Calculated properties

Task: estimate the DFT (PBEsol) result for Ba3Pb3Nb4S16 (C2/m).
Answer: cell volume per atom 27 Å³ per atom